Simulation summary

| formula | space group | functional | remark | result |
|---|---|---|---|---|
| rhombohedral Mg2LaTaSe6 | R-3, No. 148 | PBEsol | without LO-TO splitting | top optical phonon 241 cm-1 |
| Ti5VC3 | P31m | r2SCAN | - | computed band gap 0.00 eV |